r2SCAN predicts that Zr2BCl2 (space group P-3m1) has a solar absorptance of a flat surface of 62 %, a plasmonic quality factor −ε1/ε2 at 633 nm of 0.00, an optical reflectivity at a wavelength of 633 nm of 37 % and a visible light transmittance of a film 10 nm thick of 71 %. r2SCAN predicts that orthorhombic LaMgNiIn3 (space group Cmcm) has a current spin polarization (I_maj − I_min)/(I_maj + I_min) of 0.0 %, a smallest unscreened plasma frequency for any polarisation direction of 3.17 eV, an intraband plasma frequency maximised over crystal directions of 5.33 eV, a resistivity–mean free path product of 20.1 10⁻¹⁶ Ω m², a ρλ figure of merit along the optimum axis of 12.4 10⁻¹⁶ Ω m² and a ρλ figure of merit along the least favorable axis of 34.4 10⁻¹⁶ Ω m². r2SCAN+rVV10 gives rhombohedral CaSn3As4 (space group R-3m) an E_form of -0.39 eV/atom. Boltzmann equation in r2SCAN+rVV10 predicts that rhombohedral ErSI (space group R-3m) (temperature: 300) has an average lattice thermal conductivity at 300 K from the Boltzmann transport equation with r2SCAN of 1.94 W/(m·K), a lowest directional κL at 300 K (r2SCAN, phonon BTE) of 0.61 W/(m·K), a ratio of the largest to the smallest principal lattice thermal conductivity at 300 K in r2SCAN with van der Waals interactions of 4.3, a mode-averaged phonon linewidth normalized by frequency at 300 K in r2SCAN with van der Waals corrections of 1.9 % and a ratio of coherence conductivity κc to total lattice thermal conductivity κL at 300 K (BTE with the r2SCAN functional) of 3 %. r2SCAN+rVV10 predicts that triclinic Sr3Ru(CN)4 (space group P1) has a mean atomic volume of 17.4 Å3/atom. HSE06 gives Ba2HfO4 (space group I4/mmm) a computed min. direct gap of 5.07 eV, a crystallographic density Dx of 7.36 g/cm^3 and a ΔE vs. competing phases of -11 meV atom⁻¹. r2SCAN predicts that NiGa2Se2 (space group R3m) has a computed VBM–CBM gap of 0.00 eV. r2SCAN+rVV10 predicts that trigonal KRhTe2 (space group P-3m1) has a mean atomic volume of 27.7 Å3/atom. PBEsol, for the best-conducting or the mean polarisation predicts that cubic CaP (space group Fm-3m) (wavelength: 800, thickness: 10) has an Epl of the lowest plasmon mode (best-conducting or average polarization) of 2.42 eV. r2SCAN+rVV10 predicts that orthorhombic NdTmSbTe3 (space group Pmm2) has a mean atomic volume of 28.8 Å3/atom. r2SCAN with independent particles and HSE06's gap, at 589 nm predicts that monoclinic MgTi2O2(AsO4)2 (space group P2_1/c) has a double refraction at 589 nm (if that is longer than the direct-gap wavelength) of 0.171 and a refractive index at 589 nm (for photon energies below the direct gap) of 1.92. a learned potential, Reuss's bound at 300 K, on a structure that the potential relaxed and DFT didn't predicts that monoclinic Zn3V2O8 (space group P2_1/c) has a MLFF Reuss bound on the bulk modulus at T = 300 K of 48.6 GPa. In experiments on Zn3V2O8 (kagome staircase, orthorhombic, Cmce), the bulk modulus is 120 GPa (XRD under pressure).